First-principles data

crystal	space group	theory	remark	energy of mixing from SiS2 and GeS2 in the P21/c structure [meV/atom]
ordered Si₀.₂₅Ge₀.₇₅S₂	P1, No. 1	HSE06+D3(BJ)	doubtful: it includes the strain energy of another functional's geometry	0.705